Computed values

rhombohedral LiCuF₂ (space group R3̄m), (011̄2) face
functional: r²SCAN
IP: 5.23 eV

tetragonal Pt₄Cu₃Ge (space group I4/mmm), (112) face
functional: r²SCAN
work function φ: 4.88 eV

monoclinic ordered ZnTe₀.₅S₀.₅ (space group Cm)
functional: r2SCAN+rVV10
crystallographic density D_x: 5.14 g/cm3
energy relative to the most stable decomposition products: 49 meV per atom
cohesive energy per atom: 2.92 eV/atom

monoclinic In₂AlN₃ (space group Cm)
functional: r²SCAN
crystallographic density D_x: 6.02 g/cm3
energy relative to the most stable decomposition products: 86 meV per atom
cohesive energy per atom: 4.32 eV/atom

orthorhombic HfTi₃N (space group Pmn2₁)
functional: r²SCAN
crystallographic density D_x: 7.18 g/cm3
energy relative to the most stable decomposition products: 54 meV per atom
cohesive energy per atom: 5.89 eV/atom
Fermi-level density of states: 0.59 per eV per atom

Ti3SnO8 (space group P2)
functional: r2SCAN with independent particles and HSE06's gap
V_d: 21.4
spread of the absorption onset energy E_onset between polarisations: 0.12 eV
high-frequency dielectric constant ε_∞ in the independent-particle approximation: 5.20
photovoltaic efficiency limit for an absorber thickness of 500 nm: 0.0 %
α at λ = 589 nm: 0.00 per μm

tetragonal Fe₈Al (space group I4/mmm)
functional: r2SCAN, for the best-conducting or the mean polarisation
remark: above a zero of ε1 at 3.19 eV that is too damped to count
energy ħω_pl of the lowest plasma resonance (highest-conductivity or mean polarisation): 16.39 eV

rhombohedral InGeTe₃ (space group R3̄)
functional: r2SCAN+rVV10
mean refractive index change per unit pressure: 146.14 10⁻³ per GPa
maximum stress-optic coefficient: 208.49 per TPa
largest longitudinal-mode acousto-optic figure of merit: 4488 10⁻¹⁵ s³/kg
maximum Brillouin figure of merit n⁷p²/(ρv): 12099.7 10⁻⁹ m² s/kg